According to r2SCAN+rVV10, monoclinic V7Mo2 in C2/m has a density of states within about 0.2 eV of the Fermi level of 1.293 states/eV per atom.
At the TM level, monoclinic FePdSb4(010) surface in P2_1/c (12.7 Å film) (remark: doubtful: the cells may differ in a second way, such as a distortion that only some of them made, so their differences needn't come from the stated change) shows a density of states within about 0.2 eV of the Fermi level of 0.443 states/eV per atom.
According to DFT (PBEsol), tetragonal ordered ZrIn0.5Al0.5(110) surface in P4/mmm (6.5 Å film) has a density of states within about 0.2 eV of the Fermi level of 0.985 states/eV per atom.
According to optB86b-vdW, orthorhombic IrNiGe2 in Pmc2_1 has a density of states within about 0.2 eV of the Fermi level of 0.317 states/eV per atom.
According to r2SCAN meta-GGA, the (100) surface of Ni4Cu3 in I4/mmm (4.9 Å film) has a density of states within about 0.2 eV of the Fermi level of 0.677 states/eV per atom, a spin polarisation near the Fermi level of -52.43 % and a largest spin moment on one atom of 0.876 μB.
According to DFT (PBEsol), orthorhombic AuAsTe(001) surface in Pnma (8.6 Å film) has a density of states within about 0.2 eV of the Fermi level of 0.600 states/eV per atom.
According to r2SCAN+SOC, trigonal Ta2WMoC4(11-20) surface in P3m1 (4.4 Å film) has a density of states within about 0.2 eV of the Fermi level of 0.533 states/eV per atom.
According to DFT (PBEsol), a slab cut parallel to the (100) plane of Sc4FeCo3 (about 9 Å thick ({110} on the underlying cubic axes), with Ni for the outermost Co) has a density of states within about 0.2 eV of the Fermi level of 0.891 states/eV per atom, a spin polarisation near the Fermi level of -23.73 % and a largest spin moment on one atom of 1.870 μB.